First-principles data

Formula	Case	Functional	Remark	Result
gas-phase dissociation RuH(hfac)(CO)2 → RuH(hfac)(CO) + CO	hfac: hexafluoroacetylacetonato	ωB97M-V//ωB97X-D3(BJ)	not checked against measurements; far from the other functionals	BDE at 0 K 2.16 eV
polar orthorhombic (Pca21) Hf₀.₇₅Zr₀.₂₅O₂ with La on 6.25% of the cation sites and compensating vacancies on 1.56% of the O sites	stress-free, single Hf₂₃Zr₇La₂O₆₃ special quasirandom structure, collective polarization reversal through the Pbcm intermediate with oxygen crossing the cation planes	DFT-LDA	the same calculation in r2SCAN+rVV10 missed its lab check; real films switch at far lower fields	ideal coercive field from the steepest point of the switching energy profile, forward 18.4 MV/cm; intrinsic coercive field from the maximum slope of the switching path, backward 17.6 MV/cm